Computed values

DFT (r2SCAN) predicts that Au1 Mg1 (111) in P42/mmc has a surface energy of 0.95 J/m². DFT (r2SCAN) predicts that Mg1 O6 Pt3 in Cmmm has a volume of 11.2 Å³ per atom.